We ran DFT-r2SCAN on the MnPb/amorphous HfO$_2$ interface (remark: a learned potential made the glass) and found that its vacuum work function of the separated metal slab is 3.95 eV and its unrelaxed work of adhesion is 0.323 J/m^2.
We ran r²SCAN+rVV10 with HSE06 band edges on the TeO$_2$(110)/LuTaO$_4$(010) interface and found that its valence-band offset (TeO$_2$ minus LuTaO$_4$) is 1.39 eV and its conduction-band offset (TeO$_2$ minus LuTaO$_4$) is -0.194 eV.
When MgPd(100)/Ba$_2$OTe(001), coincidence cell 2 is calculated with r²SCAN+rVV10 with HSE06 band edges (remark: this method failed a lab check: a barrier's change between two metals on one substrate), the barrier height Φ$_{Bn}$ is 0.280 eV and the barrier height Φ$_{Bp}$ is 2.14 eV.
We ran r²SCAN+rVV10 with HSE06 band edges on TaAs$_2$(100)/InAs(110) (remark: this method failed a lab check: a barrier's change between two metals on one substrate) and found that its barrier height Φ$_{Bn}$ is -0.302 eV and its barrier height Φ$_{Bp}$ is 0.593 eV.
We ran r²SCAN+rVV10 on the Sb(0001)–ML SnSe$_2$ interface and found that its rigid work of separation is 0.277 J/m^2, its equilibrium interlayer distance d$_{eq}$ is 3.25 Å, its work function Φ of the contact is 4.35 eV and its sheet-induced vacuum level shift is 0.830 eV.
When ZnO(10$\bar{1}$0)/Na$_2$PtO$_2$(011) is calculated with r²SCAN+rVV10, the work of separation is 1.70 J/m^2, the smallest cross-interface atomic separation is 2.11 Å and the dipole potential step across the interface is 3.24 eV.
We ran r²SCAN+rVV10 on LaCuOS(102)/SiGe(110) and found that its work of separation is 1.51 J/m^2, its smallest cross-interface atomic separation is 1.68 Å and its dipole potential step across the interface is -1.29 eV.
When the LiNbO$_2$(0001)/LiRhO$_2$(0001) interface is calculated with r²SCAN+rVV10 with HSE06 band edges, the valence-band offset (LiNbO$_2$ minus LiRhO$_2$) is 1.68 eV and the conduction-band offset (LiNbO$_2$ minus LiRhO$_2$) is 0.655 eV.
We ran r²SCAN+rVV10 with HSE06 band edges on the ZrS$_2$/HfNBr vdW heterojunction and found that its conduction-band offset (ZrS$_2$ minus HfNBr) is -1.01 eV.
When F-43m CuI(110) on R-3c Al2O3(0001) is calculated with r²SCAN+rVV10 with HSE06 band edges, the valence-band offset (CuI minus Al$_2$O$_3$) is 2.38 eV and the conduction-band offset (CuI minus Al$_2$O$_3$) is -3.26 eV.
We ran r²SCAN+rVV10 with HSE06 band edges on Zr$_2$Ni(101)/PbSe(110) (remark: this method failed a lab check: a barrier's change between two metals on one substrate) and found that its barrier height Φ$_{Bp}$ is 0.558 eV.
We ran r²SCAN+rVV10 with HSE06 band edges on Pt(111)/Sr$_3$GaN$_3$(0001) (remark: this method failed a lab check: a barrier's change between two metals on one substrate) and found that its barrier height Φ$_{Bn}$ is -0.0323 eV and its barrier height Φ$_{Bp}$ is 1.45 eV.
When the YOBr/GeBi$_2$Te$_4$ vdW heterojunction is calculated with HSE06 with r²SCAN's spin-orbit shift, the calculated E$_g$(YOBr) is 5.89 eV.
When the ZnSe(110)/CuBr(110) interface is calculated with r²SCAN+rVV10 with HSE06 band edges, the valence-band offset (ZnSe minus CuBr) is -0.381 eV and the conduction-band offset (ZnSe minus CuBr) is -0.226 eV.
When the InAs(110)/rhombohedral GeTe(11$\bar{2}$0) interface, coincidence cell 2 is calculated with r²SCAN+rVV10 with HSE06 band edges, the valence-band offset (InAs minus GeTe) is -0.601 eV and the conduction-band offset (InAs minus GeTe) is -1.02 eV.
When the BeNi/amorphous Al$_2$O$_3$ interface is calculated with DFT-r2SCAN (remark: a learned potential made the glass; this method failed a lab check: effective work function on HfO₂), the effective workfunction Φ$_{eff}$ is 3.97 eV.
We ran r²SCAN+rVV10 with HSE06 band edges on CuAl(10$\bar{1}$)/NaYS$_2$(0001), coincidence cell 2 (remark: this method failed a lab check: a barrier's change between two metals on one substrate) and found that its barrier height Φ$_{Bn}$ is 0.705 eV and its barrier height Φ$_{Bp}$ is 2.48 eV.
We ran r²SCAN+rVV10 with HSE06 band edges on NbAs(001)/Cu$_2$HgGeS$_4$(001) (remark: this method failed a lab check: a barrier's change between two metals on one substrate) and found that its barrier height Φ$_{Bn}$ is 0.416 eV and its barrier height Φ$_{Bp}$ is 0.667 eV.
We ran r²SCAN+rVV10 with HSE06 band edges on Fm-3m SrO(100) on F-43m NbRuSb(110) and found that its valence-band offset (SrO minus NbRuSb) is -3.07 eV and its conduction-band offset (SrO minus NbRuSb) is 0.711 eV.
We ran r²SCAN+rVV10 on TaNbTe4 (P1) and found that its magnetic moment is 0.00 μ_B/atom.
We ran r²SCAN+rVV10 on Pd(001)/TiO$_2$(001) (anatase type) (remark: this method failed a lab check: a work of adhesion's change between two substrates) and found that its work of separation is 1.44 J/m^2, its work of adhesion (limited to the metal's work of cohesion) is 1.44 J/m^2 and its angle of contact is 108 °.
When HoRh(111)/Sc$_2$Si$_2$O$_7$(010) is calculated with r²SCAN+rVV10 (remark: this method failed a lab check: work of separation), the work of separation is 2.02 J/m^2.
We ran r²SCAN+rVV10 with HSE06 band edges on Pd$_2$B(010)/GaSb(110) (remark: this method failed a lab check: a barrier's change between two metals on one substrate) and found that its barrier height Φ$_{Bn}$ is 0.622 eV and its barrier height Φ$_{Bp}$ is -0.00781 eV.
When the Cr/amorphous ZrO$_2$ interface is calculated with r²SCAN with HSE06 band edges (remark: a learned potential made the glass; doubtful), the barrier height Φ$_{Bp}$ is 3.83 eV.